DFT results

r²SCAN+rVV10 shifted to the HSE06 gap predicts that Fr2PdP2 (Cmcm) has a calculated absorption edge offset above E_g of 0.67 eV, an energy at which direct absorption first reaches 10 per micrometre of 2.17 eV, an absorption coefficient at 589 nm from direct transitions of 3.2 per μm and an ideal solar cell efficiency for a 0.5 μm thick absorber with direct absorption only of 13.2 %.
r²SCAN+rVV10 shifted to the HSE06 gap predicts that tetragonal BeIn2Se4 (I-42m) has a calculated absorption edge offset above E_g of 0.04 eV, an energy at which direct absorption first reaches 10 per micrometre of 3.02 eV, an absorption coefficient at 589 nm from direct transitions of 1.6 per μm and an ideal solar cell efficiency for a 0.5 μm thick absorber with direct absorption only of 20.7 %.
r²SCAN+rVV10 shifted to the HSE06 gap gives orthorhombic GeSe (Imm2) a calculated absorption edge offset above E_g of 0.55 eV, an energy at which direct absorption first reaches 10 per micrometre of 2.20 eV, an absorption coefficient at 589 nm from direct transitions of 8.5 per μm and an ideal solar cell efficiency for a 0.5 μm thick absorber with direct absorption only of 17.2 %.
r²SCAN+rVV10 shifted to the HSE06 gap predicts that Ag2AtF·H2O (P21) has a calculated absorption edge offset above E_g of 0.03 eV, an energy at which direct absorption first reaches 10 per micrometre of 2.59 eV, an absorption coefficient at 589 nm from direct transitions of 4.1 per μm and an ideal solar cell efficiency for a 0.5 μm thick absorber with direct absorption only of 29.6 %.